{"compound": "beta-tritin tetranitride(0001) surface", "system": "6.9-Å-thick slab", "method": "RPBE", "electron affinity χ [eV]": 4.67}